crystal  symmetry  case  measured  theory  remark  result
monoclinic TaNb3V2C6 (tantalum niobium vanadium carbide)  C2/m, #12  (100) slab, 9.2 Å film  -  PET-MAD-S 1.6 (machine-learned potential)  -  surface energy 3.33 J m-2
trigonal Ge3Br2I4  P-3m1, #164  neutral Ge vacancy defect (Vac(Ge)) (next to 6 Br), 36-atom cell  -  rev-vdW-DF2  -  average outward displacement of the defect's nearest neighbors 0.064 Å; maximum change in position of a host atom 0.169 Å
orthorhombic K3Cl2Br  Immm, #71  (001) slab, 20.7 Å film  -  PBE0@PBE  -  calculated band gap Eg 6.20 eV
tetragonal YOF  P4/nmm  (100) surface, 5.7 Å film  -  DFT (LDA)  doubtful: it includes the strain energy of another functional's geometry  surface energy 1.34 J m-2
SnGeS2Se2  Cm  sheet, 2 layers  -  revPBE+D3(BJ)  -  calculated band gap Eg 0.31 eV
In3GaAlSb5  R3m  -  -  DFT-PBE  doubtful: it includes the strain energy of another functional's geometry  ΔHf -0.12 eV per atom
ε-cobalt monosilicide  -  (001) slab, 4.4 Å film  -  DFT-PBEsol  -  surface energy 2.20 J m-2
rhombohedral TlSbPBr  R3m, #160  (11-20) slab, 7.9 Å film  -  DFT-PBE  -  surface energy 0.12 J m-2
TiAl  P-6m2  -  -  MEAM (force field)  -  volume 16.8 Å^3/atom
ZnCoBr4 (zinc cobalt bromide)  -  2D sheet  -  DFT (LDA)  doubtful: it includes the strain energy of another functional's geometry  alloy formation energy referenced to the corresponding CoBr2 and ZnBr2 sheets -1.664 meV/atom
c-boron nitride  -  (110) slab, 3.8 Å film  BN (cubic, F-43m): electron affinity -0.3 eV  DFT-r2SCAN  -  E_vac − E_CBM 5.39 eV
tetragonal ordered Ge0.5Si0.5O2  P-421m, #113  (100) slab, 6.5 Å film  -  revPBE+D3(BJ)  -  calculated direct band gap 3.155 eV
monoclinic ordered Zr0.5Ti0.5S3  Pm, #6  2D sheet, 1 layer  -  PBE+D3(BJ)  -  mean nearest-neighbour distance 2.300 Å; height difference Δz between the highest and lowest atoms 5.799 Å; a-axis lattice constant 3.494 Å; b-axis lattice constant 5.012 Å
cubic Cu5Zn8 intermetallic  I-43m, #217  neutral Zn vacancy defect (Vac(Zn)) (12-fold site), 26-atom cell  -  DFT-PBE  -  average outward displacement of the defect's nearest neighbors -0.105 Å; maximum change in position of a host atom 0.422 Å
rhombohedral Li2HfMoO6 (lithium hafnium molybdenum oxide)  R3, #146  Mo-site W (W(Mo)), 1 in 4  -  DFT-PBEsol  -  a-axis lattice constant 5.151 Å; lattice parameter c 13.78 Å; mean distance between the dopant and its 6 nearest neighbours 1.926 Å; relative change in mean atomic volume 0.144 %
Th3Co3SnPb2  Amm2  -  -  DFT-PBEsol  -  ΔHf -0.40 eV per atom